Computed values

formula	space group	system	functional	remark	result
low quartz (silicon dioxide)	-	N-for-O substitution complexed with a P-for-Si substitution, charge -1, spin 1/2, about C1 symmetry, nucleus: Si with 4 O at 1.60 to 1.63 Å, 2.98 Å from the atom with the most spin	PBEsol on HSE06 geometries	this charge is never the stable one; the isotropic part lacks core polarization	isotropic ²⁹Si hyperfine coupling a 10.1 MHz; axial ²⁹Si hyperfine coupling b (A∥ = a + 2b) 0.61 MHz
amorphous oxide with a metal composition of In:Ga:Zn = 10:1:1	-	O atom (neighbours Zn at 1.99 Å (which has 4 O), In at 2.17 Å (5 O), In at 2.28 Å (6 O), In at 2.38 Å (6 O); 2.6 Å from the defect) at an O vacancy (charge +2; the missing O was bonded to 3 In; nearest metals In at 2.4 Å, In at 2.6 Å, In at 2.9 Å, In at 2.9 Å and Zn at 3.2 Å), 1 eV smearing, energy calibration from the experimental ZnO peak position	r2SCAN with a full core hole	not checked against measurements; a learned potential made the glass	peak cross-section of the O K-edge absorption (1st of 2 peaks) 1.10 Mb; peak cross-section of the O K-edge absorption (2nd of 2 peaks) 0.72 Mb
CHC(C)C on the (101̄5) surface of ruthenium	-	-	rev-vdW-DF2	this method missed its lab check	formation energy (against CH4(g) and H2(g)) 5.12 eV
fluorine incorporated in place of oxygen in the amorphous InGaZnO₄ network	-	O site originally coordinated by two Ga (1.89, 1.89 Å) and one In (2.20 Å), Fermi level at the CBM, referenced to ½F₂ and ½O₂	HISS	a learned potential made the glass; not checked against measurements; one site in one model	formation energy (charge +1) -0.49 eV; formation energy (charge -1) 0.26 eV
diamond-cubic germanium	Fd3̄m	O in an interstitial position complexed with O in an interstitial position, ground-state structure at each charge state q	DD-r2SCAN	-	relaxation volume (charge 0) 22.0 Å³; slope of the formation energy with tensile biaxial strain in the (001) plane (charge 0, minimum over orientations) -134 meV/%; slope of the formation energy with tensile biaxial strain in the (001) plane (charge 0, maximum over orientations) -131 meV/%; slope of the formation energy with tensile strain under uniaxial stress along [110] (charge 0, minimum over orientations) -115 meV/%; slope of the formation energy with tensile strain under uniaxial stress along [110] (charge 0, maximum over orientations) -16 meV/%
amorphous Ga-Zn mixed oxide with a molar Ga-to-Zn ratio of 1:5	-	O atom (bonded to 1 Ga and 2 Zn; 2.90 Å from the defect) (the lower in coupling of 2 such) at an O vacancy holding one H (charge -1; as H on metal; the missing O was bonded to 1 Ga and 2 Zn; nearest metals Zn at 1.8 Å, Zn at 2.1 Å, Zn at 2.7 Å, Zn at 2.7 Å and Ga at 2.9 Å)	DFT (r2SCAN)	such values missed their lab check; a learned potential made the glass; metals trap two of the electrons, and in HSE06 such forms are almost never as stable as charge +1	quadrupole coupling C_Q of ¹⁷O 3.91 MHz; field-gradient asymmetry η 0.85
cubic RuAl (ruthenium monoaluminide)	Pm3̄m	isolated 1.04 nm thick (100) slab, 7 atomic layers, Al-terminated on both sides, ordered F adlayer of 5.6 atoms/nm² on the top surface, T = 300 K, transport along [010]	RPBE on rescaled r2SCAN geometries	not checked against measurements	ballistic conductance per width (Fermi level shifted by -0.2 eV) 14.2 G₀/nm; ballistic conductance per width (Fermi level shifted by -0.1 eV) 12.9 G₀/nm; ballistic conductance per width (Fermi level shifted by +0.1 eV) 9.54 G₀/nm; ballistic conductance per width (Fermi level shifted by +0.2 eV) 8.47 G₀/nm
bare (100) face of TiN	-	reaction BuNH2 → C4H10N* + H* (by C-H scission, on the surface's metal atoms; BuNH2 = butylamine), 1.16 nm² slab cell, gas phase at 10 Pa	transition-state theory on rev-vdW-DF2//r2SCAN+rVV10	this method missed its lab check on sticking probabilities; assumes that the H is carried off	log10 of the net rate per site in s⁻¹, ignoring competing reactions (150 °C) -7.5; log10 of the net rate per site in s⁻¹, ignoring competing reactions (250 °C) -6.2; log10 of the net rate per site in s⁻¹, ignoring competing reactions (350 °C) -5.4; log10 of the net rate per site in s⁻¹, ignoring competing reactions (450 °C) -4.8
P-for-Se substitution in a freestanding monolayer of InSe	-	-	hybrid DFT (HSE06)	such sites, shapes and spins missed their lab check	net spin moment (charge -1) 0.0 μB; distance from the P atom to its nearest neighbour, In (charge -1) 2.52 Å; Bader charge of the P atom (charge -1) -0.81 e
the first transition state in the aqueous cleavage of the Si-O bond of Si(OSiH3)2Cl-OSiH3 (a cluster model of SiO2) by HF	-	3 further explicit waters, etchant at 1 mol/L, associative path; at this point: Si-F forms and 2 H transfers	ωB97M-V/SMD//B3LYP-D4	-	Si-O Wiberg bond order (bond to the leaving group) 0.75; intrinsic atomic orbital charge on the central Si 1.76 e; intrinsic atomic orbital charge on the leaving O -1.00 e; Si-F Wiberg bond order (forming bond) 0.19
tetragonal Al₃Ta (tantalum trialuminide)	I4/mmm	(101) surface, outer planes as cut: Ta/Al/Al/Al at depths of 0.0/0.9/1.8/2.6 Å, axes: 3.8 × 3.8 × 8.6 Å	RPBE//rev-vdW-DF2	not checked against measurements	surface energy (at mid-range chemical potentials) 3.2 J/m²
reaction of the SiO₂ model cluster Si(OSiH₃)₂(OH)-OSiH₃ with HF₂⁻ and NH₄⁺ in water that breaks the Si–O bond	-	explicit solvation by 3 extra waters, 1 molar etchant in preassociated form, associative channel	ωB97M-V/SMD//B3LYP-D4	this method missed its lab check	electronic energy of the product complex relative to the separated reactants -49.2 kJ/mol
Σ33 (441)[1-10] symmetric tilt grain boundary in fcc Ag	-	-	DFT (r2SCAN)	this method missed its lab check; a lower structure may exist; may depend on the cell's size	grain boundary energy 0.475 J/m²; excess volume per area 0.24 Å
Cu(111): SiH₂OC(CH₃)(CHC(CH₃)(O))* -> SiHOC(CH₃)(CHC(CH₃)(O))* + H*	-	-	r2SCAN+rVV10//rev-vdW-DF2	the same calculation in rev-vdW-DF2 missed its lab check	activation barrier from the adsorbed reactant 0.25 eV
amorphous Al₂O₃ surface with an OH density of 7.2 nm⁻²	-	reaction Ru(C6H6)(chd) → Ru(C6H6)* + chd (with further changes of bonds; Ru(C6H6)(chd) = (benzene)(1,3-cyclohexadiene)ruthenium), surface cell area 1.11 nm²	HSE06-D3(BJ)//r2SCAN+rVV10	not checked against measurements; one patch of a glass that a learned potential made; other bonds change too; the slab has a lower form	reaction energy (from the separated reactants to the adsorbed products) -0.44 eV; reaction energy (from the separated reactants to the separated products) 0.16 eV; desorption energy of the gaseous product 0.60 eV
single gas-phase pair of neutral Cd and Bi atoms	-	b = 0 trajectory on the lowest electronic state found, as a function of relative translational energy	scalar-relativistic MP2	not checked against measurements	distance of closest approach (at 300 eV) 1.035 Å